| formula | symmetry | system | theory | remark | result |
|---|---|---|---|---|---|
| monoclinic ZnAl<sub>2</sub>Te<sub>2</sub>Se<sub>2</sub> | C2 | at 600 K | r2SCAN+rVV10 | - | cutoff frequency for 50% of the phonon heat transport in 100 nm grains 45 cm-1; cutoff frequency for 90% of the phonon heat transport in 100 nm grains 90 cm-1 |
| monoclinic TlNbOBr<sub>4</sub> | C2 | - | r2SCAN+rVV10 | - | mean on-site force constant Φ<sub>ii</sub> of Tl 25 N/m; mean on-site force constant Φ<sub>ii</sub> of Nb 354 N/m; mean on-site force constant Φ<sub>ii</sub> of O 236 N/m; mean on-site force constant Φ<sub>ii</sub> of Br 72 N/m |
| β-PrZnPO | R-3m | valence-band holes | r2SCAN with spin–orbit coupling | - | S at carrier concentration 1e+18 cm⁻³ and T = 300 K 508 μV/K; S at carrier concentration 1e+19 cm⁻³ and T = 300 K 316 μV/K; S at carrier concentration 1e+20 cm⁻³ and T = 300 K 145 μV/K; S at carrier concentration 1e+21 cm⁻³ and T = 300 K 23 μV/K |
| tetragonal Ruddlesden–Popper Ca<sub>3</sub>Mn<sub>2</sub>O<sub>7</sub> | - | - | r2SCAN+U | - | pressure coefficient dω/dp of the highest optical phonon 6.7 cm-1/GPa; Grüneisen parameter of the highest-frequency mode 1.58; lowest mode Grüneisen parameter γ<sub>i</sub>, excluding modes below 50 cm-1 0.8; bulk modulus of elasticity 171 GPa |
| cubic MgTiIrAl | F-43m | - | r2SCAN | - | largest linear electro-optic coefficient 0.58 pm/V; largest EO figure of merit n³r 48.1 pm/V; maximum n³r/ε with ε along the applied field 1.32 pm/V; optical refractive index 4.354 |
| trigonal GaGeSb | P-3m1 | at 300 K | r2SCAN+rVV10 | metallic, and in good metals electrons carry most of the heat; the lattice part leaves out scattering by electrons, so may be too high | κ<sub>L</sub> along a in a single 100 nm grain 11 W m⁻¹ K⁻¹; lattice thermal conductivity κ<sub>L</sub> of an individual 100 nm crystallite along the b axis 11 W m⁻¹ K⁻¹; c-axis lattice thermal conductivity of a single 100 nm grain 7.0 W m⁻¹ K⁻¹ |
| monoclinic SrPt<sub>2</sub>S<sub>4</sub> | P2<sub>1</sub>/m | - | r2SCAN | - | low-frequency dielectric constant 25.4 |
| wurtzite-derived Mg<sub>2</sub>PN<sub>3</sub> | - | - | r2SCAN | without LO-TO splitting | highest Γ-point phonon frequency 1003 cm-1 |
| monoclinic Bi<sub>3</sub>AsS<sub>6</sub> | P2<sub>1</sub>/m | - | HSE06 with spin–orbit coupling | - | undoped conductivity σ divided by scattering time τ at 600 K 0.0012 ×10¹⁸ per Ω m s; undoped conductivity σ divided by scattering time τ at 900 K 0.037 ×10¹⁸ per Ω m s |
| rhombohedral KCa<sub>12</sub>Si<sub>4</sub>O<sub>18</sub>(SO<sub>4</sub>)<sub>2</sub>F | R-3m | at 300 K | r2SCAN | - | κ<sub>L</sub> along a in a single 100 nm grain 1.8 W m⁻¹ K⁻¹; lattice thermal conductivity κ<sub>L</sub> of an individual 100 nm crystallite along the b axis 1.8 W m⁻¹ K⁻¹; c-axis lattice thermal conductivity of a single 100 nm grain 1.2 W m⁻¹ K⁻¹ |
| triclinic BiMnVO<sub>5</sub> | P-1 | O 1s XPS peak, reference: IrO2, in space group 136 | r2SCAN | - | E<sub>B</sub> referred to the valence-band maximum (VBM) 529.59 eV; core-level shift (CLS) -0.41 eV; initial-state contribution to the binding energy shift -1.40 eV; final-state screening contribution to the chemical shift 1.00 eV |
| orthorhombic ZnV<sub>3</sub>O<sub>8</sub> | Iba2 | - | r2SCAN+U and HSE06 | - | elastic stiffness constant C<sub>44</sub> 45.5 GPa; elastic stiffness constant C<sub>55</sub> 49.7 GPa; elastic stiffness constant C<sub>66</sub> 40.7 GPa |
| orthorhombic Ta<sub>3</sub>B<sub>4</sub> | Immm | B 1s XPS peak, reference: ZrB2, in space group 191 | r2SCAN | - | binding energy E<sub>B</sub> (E<sub>F</sub> = 0) 188.59 eV; core-level shift (CLS) 0.69 eV; initial-state contribution to the binding energy shift 0.79 eV; final-state screening contribution to the chemical shift -0.09 eV |
| trigonal BNGS | P321 | - | r2SCAN | - | high-frequency edge of the phonon DOS 1032 cm-1; maximum longitudinal phonon frequency at the Gamma point 1028 cm-1; phonon band centre 385 cm-1; equivalent Debye temperature for the first phonon frequency moment 739 K; width of the largest phonon bandgap 79 cm-1; phonon zero-point energy E<sub>ZP</sub> 71.6 meV/atom |
| orthorhombic Ba<sub>4</sub>InSbO<sub>8</sub> | Cmmm | free carriers (electrons) | r2SCAN with spin–orbit coupling | - | maximum power factor per unit relaxation time (PF/τ) at room temperature 2.6 ×10¹⁰ W/(m K² s); maximum power factor per unit relaxation time (PF/τ) at 600 K 7.2 ×10¹⁰ W/(m K² s); maximum power factor per unit relaxation time (PF/τ) at 900 K 13 ×10¹⁰ W/(m K² s) |
| MgZn3S4 | Pm | holes | HSE06 with spin–orbit coupling | - | S at carrier concentration 1e+18 cm⁻³ and T = 300 K 564 μV/K; S at carrier concentration 1e+19 cm⁻³ and T = 300 K 369 μV/K; S at carrier concentration 1e+20 cm⁻³ and T = 300 K 191 μV/K; S at carrier concentration 1e+21 cm⁻³ and T = 300 K 73 μV/K |